According to HSE06, a (100)-oriented surface of Pt2MnSc [#139] (d_slab = 8.2 Å) has a work function φ of 4.1 eV.

According to r2SCAN+SOC, a (110)-oriented surface of Rh3Ir [#47] (d_slab = 6.6 Å) has a work function φ of 5.1 eV.

According to r²SCAN, a (101)-oriented surface of Fe2RuZr3 [#123] (d_slab = 12.0 Å) (remark: doubtful) has a work function φ of 3.5 eV.

According to LDA, a (010) film of Pt2B (about 8 Å thick, with Au for the outermost Pt) has a work function φ of 5.1 eV.

At the r2SCAN+D3(BJ)-ATM level, a (110)-oriented surface of Hf2ScCaN4 [#74] (d_slab = 9.1 Å) shows a work function φ of 2.0 eV.

At the LDA level, a (010)-oriented surface of IrTi [#63] (d_slab = 12.2 Å) shows a work function φ of 4.6 eV.

At the HSE06 level, the (100) surface of AgInBi [Immm] (8.3 Å film) shows a work function φ of 4.1 eV.

At the GGA-PBEsol level, a (010) film of Ag3O4 (about 9 Å thick, with C for the outermost O) shows a work function φ of 4.5 eV.

According to r²SCAN, a slab cut parallel to the (0001) plane of Zn2Pt3 (around 11 Å thick, {111} surface in the parent cubic setting, substitutional Ni on the outermost Pt sites) has a work function φ of 4.6 eV.

According to HSE06, a slab cut parallel to the (010) plane of RuMo2Nb3 (approximately 14 Å thick, {110} in cubic notation) has a work function φ of 4.3 eV.

At the GGA-PBEsol level, the (100) surface of Mg4CuZn [I422] (13.1 Å film) shows a work function φ of 3.5 eV.

At the HISS level, a (10-10)-oriented surface of NiTiSi [#189] (d_slab = 10.5 Å) shows a work function φ of 3.5 eV.